Calculated properties

| Compound | Symmetry | Case | Functional | Remark | Log10 of Na's tracer diffusion coefficient (or its upper limit) at 600 K with 2% of its sites empty, in dynamics under a universal potential [cm²/s] |
|---|---|---|---|---|---|
| Na2ZnGeO4 | Pc | element: Na, temperature: 600, vacancies: 2 | PET-MAD, by classical dynamics | perhaps an upper limit | -6.89 |